First-principles data

DFT (r2SCAN) predicts that a Ga atom (bonded to 4 O; 2.44 Å from the defect) at interstitial H (charge +1; as a hydroxyl; nearest metals Ga at 2.4 Å, In at 2.7 Å, Zn at 2.9 Å, In at 2.9 Å and Zn at 3.2 Å) in low-density amorphous InGaZnO4 (4.75 g/cm³) (remark: such values missed their lab check; a learned potential made the glass) has a ⁷¹Ga C_Q of 26.0 MHz and an electric-field-gradient (EFG) asymmetry η of 0.25.